r2SCAN+rVV10 gives a polar Pca2_1 Hf0.5Zr0.5O2(001) slab between the Ta faces of two TaN(111) electrodes shorted together (8 cation planes thick, ordered alloy, rock-salt TaN strained to fit the film, abrupt single-domain model, polarization counted from cubic fluorite, with 1/2 O added for each outermost cation at its top interface, polarized away from the top interface, at the interface that the polarization points away from) (remark: not checked against measurements; an electrode reconstructed) a density of atomic contacts across the interface between film-side O and electrode-side Ta of 34.1 per nm², a minimum d(O–Ta) across the interface (film O, electrode Ta) of 2.11 Å, an average length of interfacial contacts between O atoms of the film and Ta atoms of the electrode of 2.19 Å, a density of atomic contacts across the interface between film-side Zr and electrode-side Ta of 12.6 per nm², a minimum d(Zr–Ta) across the interface (film Zr, electrode Ta) of 3.07 Å and an average length of interfacial contacts between Zr atoms of the film and Ta atoms of the electrode of 3.55 Å.